First-principles data

cubic HfZrFeCu (#216) / DFT-r2SCAN / density of states at the Fermi energy including spin-orbit interaction: 0.72 per eV per atom / cohesive energy per atom with spin-orbit coupling (SOC): 5.13 eV atom⁻¹
cubic TiTaMoCo (#216) / DFT-r2SCAN / density of states at the Fermi energy including spin-orbit interaction: 0.36 per eV per atom
FePd2Au (P4/mmm) / DFT-r2SCAN / density of states at the Fermi energy including spin-orbit interaction: 0.32 per eV per atom
hexagonal LaPt3In3 (#176) / DFT-r2SCAN / density of states at the Fermi energy including spin-orbit interaction: 0.50 per eV per atom
orthorhombic SrAuSn2 (#63) / DFT-r2SCAN / density of states at the Fermi energy including spin-orbit interaction: 0.32 per eV per atom
LiRh3Sn5 (Pbcm) / DFT-r2SCAN / density of states at the Fermi energy including spin-orbit interaction: 0.28 per eV per atom
tetragonal CuAu4Zn4 (#139) / DFT-r2SCAN / density of states at the Fermi energy including spin-orbit interaction: 0.27 per eV per atom
monoclinic Fe3PdSb8 (#10) / DFT-r2SCAN / density of states at the Fermi energy including spin-orbit interaction: 0.18 per eV per atom
Fe2Pd7Pt2 (P-1) / DFT-r2SCAN / density of states at the Fermi energy including spin-orbit interaction: 0.66 per eV per atom
Mg2Ag4Sn (Immm) / DFT-r2SCAN / density of states at the Fermi energy including spin-orbit interaction: 0.31 per eV per atom
tetragonal Y2SnGe2 (#127) / DFT-r2SCAN / density of states at the Fermi energy including spin-orbit interaction: 0.38 per eV per atom
tetragonal Sc2NiPt (#123) / DFT-r2SCAN / density of states at the Fermi energy including spin-orbit interaction: 0.61 per eV per atom / cohesive energy per atom with spin-orbit coupling (SOC): 5.31 eV atom⁻¹
orthorhombic Ca3Ir6P5 (#59) / DFT-r2SCAN / density of states at the Fermi energy including spin-orbit interaction: 0.32 per eV per atom / cohesive energy per atom with spin-orbit coupling (SOC): 5.28 eV atom⁻¹
monoclinic Ba2Au3In2 (#12) / DFT-r2SCAN / density of states at the Fermi energy including spin-orbit interaction: 0.42 per eV per atom
Fe3Pt3Cu2 (Immm) / DFT-r2SCAN / density of states at the Fermi energy including spin-orbit interaction: 0.44 per eV per atom / cohesive energy per atom with spin-orbit coupling (SOC): 4.83 eV atom⁻¹
hexagonal Sc4AuC2S (#187) / DFT-r2SCAN / density of states at the Fermi energy including spin-orbit interaction: 0.32 per eV per atom
cubic AlCr4Te8 (#216) / r2SCAN+rVV10 / density of states at the Fermi energy including spin-orbit interaction: 0.30 per eV per atom
triclinic KI4 (#1) / r2SCAN+rVV10 / density of states at the Fermi energy including spin-orbit interaction: 0.16 per eV per atom
Ca2ScPt4Al3 (P-4m2) / DFT-r2SCAN / density of states at the Fermi energy including spin-orbit interaction: 0.55 per eV per atom / cohesive energy per atom with spin-orbit coupling (SOC): 5.03 eV atom⁻¹
cubic Cs3Cu20Te13 (#202) / DFT-r2SCAN / density of states at the Fermi energy including spin-orbit interaction: 0.21 per eV per atom
tetragonal YCu2Sb2O4S2 (#139) / r2SCAN+rVV10 / density of states at the Fermi energy including spin-orbit interaction: 0.24 per eV per atom
orthorhombic Sc2HfIr3 (#65) / DFT-r2SCAN / density of states at the Fermi energy including spin-orbit interaction: 0.29 per eV per atom / cohesive energy per atom with spin-orbit coupling (SOC): 6.61 eV atom⁻¹
orthorhombic HfZr2Ni3Al3 (#38) / DFT-r2SCAN / density of states at the Fermi energy including spin-orbit interaction: 0.37 per eV per atom / cohesive energy per atom with spin-orbit coupling (SOC): 5.31 eV atom⁻¹
Hf2Ta4Ge3C3 (C2/c) / DFT-r2SCAN / density of states at the Fermi energy including spin-orbit interaction: 0.44 per eV per atom